Calculated properties

* bilayer with WTeS on top of GeS: HSE06 with r2SCAN's spin-orbit shift theoretical band gap of the bottom layer 2.38 eV, theoretical band gap of the top layer 1.65 eV
* bilayer with BiOBr on top of SnS2: HSE06 with r2SCAN's spin-orbit shift theoretical band gap of the bottom layer 2.46 eV, theoretical band gap of the top layer 3.08 eV
* bilayer with SnSb2Te4 on top of GaSe: HSE06 with r2SCAN's spin-orbit shift theoretical band gap of the bottom layer 2.98 eV, theoretical band gap of the top layer 0.585 eV
* bilayer with PtSTe on top of GaSe: HSE06 with r2SCAN's spin-orbit shift theoretical band gap of the bottom layer 2.98 eV, theoretical band gap of the top layer 1.23 eV
* PtSSe on HfSSe: HSE06 with r2SCAN's spin-orbit shift theoretical band gap of the bottom layer 1.41 eV, theoretical band gap of the top layer 2.11 eV
* ZrSSe on PtTeS: HSE06 with r2SCAN's spin-orbit shift theoretical band gap of the bottom layer 1.23 eV, theoretical band gap of the top layer 1.38 eV
* bilayer with W0.75Mo0.25Se2 on top of PtTeSe: HSE06 with r2SCAN's spin-orbit shift theoretical band gap of the bottom layer 1.13 eV, theoretical band gap of the top layer 1.74 eV
* MoSi2N4 on PbI2: HSE06 with r2SCAN's spin-orbit shift theoretical band gap of the bottom layer 2.54 eV, theoretical band gap of the top layer 2.40 eV
* bilayer with HfSe3 on top of HfNCl: HSE06 with r2SCAN's spin-orbit shift theoretical band gap of the bottom layer 3.37 eV, theoretical band gap of the top layer 1.05 eV
* bilayer with ZnPS3 on top of MoSe2: HSE06 with r2SCAN's spin-orbit shift theoretical band gap of the bottom layer 1.79 eV, theoretical band gap of the top layer 3.43 eV
* CdCl2 on HfS2: HSE06 with r2SCAN's spin-orbit shift theoretical band gap of the bottom layer 2.01 eV, theoretical band gap of the top layer 5.39 eV
* bilayer with ZrSeS on top of WSeS: HSE06 with r2SCAN's spin-orbit shift theoretical band gap of the bottom layer 1.90 eV, theoretical band gap of the top layer 1.38 eV
* bilayer with HfSe2 on top of W0.25Mo0.75S2: HSE06 with r2SCAN's spin-orbit shift theoretical band gap of the bottom layer 2.06 eV, theoretical band gap of the top layer 1.13 eV
* PtSSe on MoSe2: HSE06 with r2SCAN's spin-orbit shift theoretical band gap of the bottom layer 1.79 eV, theoretical band gap of the top layer 2.11 eV
* bilayer with InOBr on top of CdPSe3: HSE06 with r2SCAN's spin-orbit shift theoretical band gap of the bottom layer 2.37 eV, theoretical band gap of the top layer 3.65 eV
* bilayer with PtSeS on top of GaSe: HSE06 with r2SCAN's spin-orbit shift theoretical band gap of the bottom layer 2.98 eV, theoretical band gap of the top layer 2.11 eV
* bilayer with WSe2 on top of PtSTe: HSE06 with r2SCAN's spin-orbit shift theoretical band gap of the bottom layer 1.23 eV, theoretical band gap of the top layer 1.72 eV
* bilayer with CdBr2 on top of ZrS3: HSE06 with r2SCAN's spin-orbit shift theoretical band gap of the bottom layer 2.01 eV, theoretical band gap of the top layer 4.38 eV
* BN on CdI2: HSE06 with r2SCAN's spin-orbit shift theoretical band gap of the bottom layer 3.12 eV, theoretical band gap of the top layer 5.65 eV
* phosphorene on PtS2: HSE06 with r2SCAN's spin-orbit shift theoretical band gap of the bottom layer 2.62 eV, theoretical band gap of the top layer 1.55 eV
* phosphorene on ZrS2: HSE06 with r2SCAN's spin-orbit shift (remark: unreliable, as it has next to no gap) theoretical band gap of the bottom layer 1.98 eV, theoretical band gap of the top layer 1.55 eV
* bilayer with WTeS on top of PtSTe: HSE06 with r2SCAN's spin-orbit shift theoretical band gap of the bottom layer 1.23 eV, theoretical band gap of the top layer 1.65 eV
* bilayer with InOBr on top of BiTeI: HSE06 with r2SCAN's spin-orbit shift theoretical band gap of the bottom layer 1.17 eV, theoretical band gap of the top layer 3.65 eV
* bilayer with ZrSe3 on top of GaSe: HSE06 with r2SCAN's spin-orbit shift theoretical band gap of the bottom layer 2.98 eV, theoretical band gap of the top layer 1.22 eV